DFT-LDA predicts that LaPdSn2Si (space group I4mm) has a formation energy of -0.69 eV/atom.
DFT (PBEsol) predicts that YZnSi (space group I41md) has a volume of 19.1 Å³/atom.
BLYP predicts that ilmenite-type ZnTiO3 (space group R-3) has a volume of 11.0 Å³/atom.
DFT (PBEsol) predicts that CdIn4As4Se (space group R3m, #160) has a lowest optical phonon at the zone centre (negative if imaginary) of 28.68 cm⁻¹, a mean lattice thermal conductivity at 300 K of 10.14 W/(m K), a lattice thermal conductivity across the c axis at 300 K of 10.98 W/(m K) and a mean lattice thermal conductivity at 300 K with a single isotope of each element of 10.21 W/(m K).
PET-MAD-S 1.6 (machine-learned potential) predicts that Nb2Ni3RhAl6 (space group I4mm, #107) (under an applied pressure of 20 GPa) has a lowest optical phonon at the zone centre (negative if imaginary) of 146.8 cm⁻¹.
DD-RSH-CAM predicts that GaBF4 (space group I-42m, #121) has a computed smallest direct gap of 8.701 eV.
PET-OMat-S (machine-learned potential) predicts that Al2Ga2SbAs3 (space group Pmm2, #25) has a volume of 25.2 Å³/atom.
DFT (PBEsol) gives BaLaTe2 (space group R-3m, #166) (+1% biaxial strain parallel to (0001)) a computed band gap of 0.00 eV.
DFT (PBEsol) predicts that LaZrPd2Sb2 (space group P-3m1, #164) has a bulk modulus of 104 GPa.
MACE-MPA-0+D3(BJ) (machine-learned potential) gives Zn2SiGePAs3 (space group P1, #1) a shear modulus (Hill average) of 31.85 GPa, a Young's modulus (Hill average) of 84.44 GPa, a highest zone-centre vibration of the computed cell of 439.4 cm⁻¹, an energy of mixing from Zn2Si2PAs3 and Zn2Ge2PAs3 in the C2 structure of -3.773 meV/atom, a Poisson's ratio (Hill average) of 0.326 and a longitudinal speed of sound in a polycrystal of 5.090 km/s.
DFT-LDA gives Rb2Sc2F4Br3Cl (space group I4mm, #107) (-1.5% biaxial strain parallel to (001)) an energy relative to the unstrained cell of 5.004 meV/atom and a mean in-plane stress, positive in tension of -2.381 GPa.
AK13 predicts that Ga3AlP4 (space group P3m1, #156) has a computed smallest direct gap of 2.438 eV.